First-principles data

| compound | system | method | attractive force drawing MoO back to the surface after 9.37 fs [eV/Å] | attractive force drawing MoO back to the surface after 19.89 fs [eV/Å] | attractive force drawing MoO back to the surface after 30.86 fs [eV/Å] | attractive force drawing MoO back to the surface after 42.6 fs [eV/Å] | attractive force drawing MoO back to the surface after 55.1 fs [eV/Å] | attractive force drawing MoO back to the surface after 68.93 fs [eV/Å] |
|---|---|---|---|---|---|---|---|---|
| monolayer of MoS2 with S replaced by O at 8.6 per nm² | recoil ejection of MoO from the surface, 18.8 eV outward normal kick, whole MoO moiety with shared ligands, anchored by 3 Mo-S, 2 Mo-O and 2 O-Mo bonds, Mo 1.63 Å below the highest atom, 1.40 nm² cell, 0 K, 1 trajectory | r2SCAN molecular dynamics | 8.67 | 4.15 | 1.11 | 2.91 | 4.35 | 4.71 |